Computed values

1. trigonal Y<sub>2</sub>CF<sub>2</sub> (space group #164): a search for surface states (r2SCAN) calculated part of the gap that surface states fill 0.10 eV, calculated reach of filled surface states into the gap 0.10 eV, calculated reach of empty surface states into the gap 0.00 eV
2. Sr3Be4N4Te (space group I4/mcm): r²SCAN net moment 0.00 μB per atom
3. crystalline AuMg (B<sub>2</sub>) at Mg-richness level 0.7: VASP (PBEsol) share of {100} facets 16.4 %, mean work function 3.94 eV, spread of the work function 256 meV, mean surface stress 1.52 N/m
4. rhombohedral La<sub>2</sub>Th<sub>4</sub>Tc<sub>9</sub>Os<sub>3</sub> (space group #166): PBE net moment 0.00 μB per atom
5. Th(NH2)N (space group P21), (100) surface: r2SCAN+rVV10 surface energy 0.67 J/m²
6. rhombohedral ThOCl<sub>2</sub> (space group #160): r2SCAN+rVV10 calculated band gap 4.16 eV
7. rhombohedral SrYAsS (space group #160): r²SCAN density 4.47 g/cm³, energy above competing phases 95 meV/atom, cohesive energy 4.98 eV/atom
8. orthorhombic RbKAl<sub>2</sub>Si<sub>2</sub> (space group #51): r²SCAN density 2.49 g/cm³, cohesive energy 3.15 eV/atom, states at Fermi level 0.154 per eV per atom
9. ATS-type BPO4 at 380 K and 8 bar: PBE-D3(BJ) energy above the quartz form 2.84 kJ/mol per T
10. CdRh2S4 (space group Fd-3m): HSE06 calculated least direct gap 2.12 eV
11. (001) monoclinic NaOH surface (space group #4): r2SCAN+rVV10 surface energy 0.23 J/m²
12. orthorhombic LiBaIn<sub>2</sub>I<sub>5</sub> (space group #36), H<sub>i</sub> defect: r2SCAN+rVV10, against HSE06's band edges defect's donor level, below the conduction-band bottom 1.21 eV, defect's acceptor level, above the valence-band top 1.33 eV, defect's deepest level, from the nearer band edge 1.21 eV